compound; symmetry; case; theory; remark; result
CdZn3S2Se2; R3m; neutral Se-site vacancy (next to 1 Cd and 3 Zn), 32 atoms per supercell; r²SCAN; -; "average outward breathing displacement of the defect's nearest neighbours -0.231 Å; maximum host-atom displacement 0.926 Å"
BaMg2Si2; I4/mmm; La-on-Ba substitution, on 1 of 5 sublattice sites; r2SCAN+SOC; -; density of states N(E) averaged over approximately E_F ± 0.4 eV 0.303 states/eV per atom
TaNb10; C2/m; (110) surface, 9.6 Å thick; HSE12s; -; work function Φ 3.50 eV
pyrochlore calcium pyroniobate; -; Er-on-Nb substitution, on 1 of 8 sublattice sites; PBEsol; -; "cell length a 10.44 Å; average bond length at the dopant site (6 nearest neighbors) 2.135 Å; relative change in mean atomic volume 1.077 %"
Ni2PtF8; C2/m; (100) surface, 9.2 Å thick; HSE06; not the ground state; valence band maximum below the vacuum level 8.62 eV
FePd2Au; P4/mmm; (110) surface, 3.9 Å thick; PBEsol+SOC; -; "density of states N(E) averaged over approximately E_F ± 0.2 eV 0.900 states/eV per atom; max. atomic spin moment m_s 3.168 Bohr magnetons; maximum absolute local orbital moment 0.057 Bohr magnetons"
Hf2Ti4In3; C2/m; neutral interstitial O atom, 27-atom cell, chemical potentials of the pure elements; LDA; doubtful: it includes the strain energy of another functional's geometry; E_form -5.86 eV
Hf2Ir2CoNiAlGa; I212121; -; MACE-MPA-0 (machine-learned potential); doubtful: it relaxed to a cell whose proportions differ from the given one's by over 8%; "polycrystalline shear modulus in the Voigt-Reuss-Hill approximation 39.18 GPa; modulus of elasticity (Hill average) 110.3 GPa; maximum zone-centre phonon frequency ω_max of the modelled cell 305.6 cm⁻¹; Poisson's ratio (Hill) 0.407; polycrystalline longitudinal sound velocity 4.358 km s⁻¹; polycrystalline shear wave velocity 1.723 km s⁻¹"